Computed values

A (10-10)-oriented surface of intermetallic Ti3GaAl2 (space group P-3m1) was studied in DFT-r2SCAN, where its E_surf equals 1.47 J/m^2.